DFT results

r2SCAN+rVV10 gives wurtzite-type ZnO with magnesium substituted on 66.7% of the cation sites ((0001) film at -3% biaxial strain, one quasi-random Mg32Zn16O48 cell) a mean Born effective charge of Mg, ⊥ c of 1.85 e, an average Born effective charge of Mg, ∥ c of 1.90 e, a mean Born effective charge of Zn, ⊥ c of 1.90 e, an average Born effective charge of Zn, ∥ c of 2.01 e, a mean Born effective charge of O, ⊥ c of -1.87 e and an average Born effective charge of O, ∥ c of -1.94 e.
r2SCAN+rVV10 gives tetragonal (P42/nmc) HfO2 with Mg on 6.25% of the cation sites and compensating vacancies on 3.12% of the O sites (clamped to the polar phase's (111) plane at +2% biaxial strain, in its own lowest orientation, one quasi-random Hf30Mg2O62 cell) (remark: the tetragonal cell is distorted, and is tetragonal only on average) an average Born effective charge of Mg of 2.23 e, an average Born effective charge of Hf of 5.13 e and an average Born effective charge of O of -2.55 e.
r2SCAN+rVV10 predicts that tetragonal (P42/nmc) HfO2 with Mg on 3.12% of the cation sites and compensating vacancies on 1.56% of the O sites (clamped to the polar phase's (001) plane at 0% biaxial strain, in its own lowest orientation, one quasi-random Hf31MgO63 cell) (remark: the tetragonal cell is distorted, and is tetragonal only on average; the atoms moved further after the cell was relaxed, which leaves some stress) has an average Born effective charge of Mg of 2.26 e, an average Born effective charge of Hf of 5.18 e and an average Born effective charge of O of -2.59 e.
r2SCAN+rVV10 predicts that wz-Al0.75Sc0.25N:Mg,Si with 8.33% Mg and 8.33% Si as percentages of all cation sites (stress-free, one quasi-random Al28Sc12Si4Mg4N48 cell) has a mean Born effective charge of Mg, ⊥ c of 1.88 e, an average Born effective charge of Mg, ∥ c of 2.00 e, a mean Born effective charge of N, ⊥ c of -2.69 e and an average Born effective charge of N, ∥ c of -2.86 e.